Simulation summary

Task: estimate the RPBE ΔSCF on r2SCAN+rVV10 geometries result for a surface Cu atom (bonded to 8 Cu, and to Al of the adsorbate; level with the adsorbate-free surface's top heavy atom; one of 3 alike) beside the adsorbed product of the step AlMe* → Al* + Me* (earlier: AlMe3 monomer dissociates at its bond to Me, then the fragment gives Me to the face) on adsorbate-free Cu (111) facet (adsorbed at an areal density of 1.14/nm²) (remark: its lab check passed, but had no case like this; the product may have lower forms).
Answer: EB(Cu 2p3/2) (EF = 0, calibrated to one experimental line) 932.71 eV and ΔBE(Cu 2p3/2) vs. the substrate peak -0.10 eV

Task: estimate the HSE06 ΔSCF on r2SCAN+rVV10 geometries result for a surface Cu atom (bonded to H and O; 0.8 Å below the adsorbate-free surface's top heavy atom) beside reacted trisilylamine (split into H8NSi3 (on Cu and O) and H (on Cu)) on bare Cu2O(111) (coverage 0.81 per nm²) (remark: its lab check passed, but had no case like this; another termination may be more stable; the surface is metastable, as it has a lower form; its calibration, in a metal, may not carry over; other products may be lower; less sure for a transition metal in a compound).
Answer: binding energy Eb of the copper 2p3/2 level with respect to the vacuum level of the surface without adsorbates (calibrated to one measured line) 937.68 eV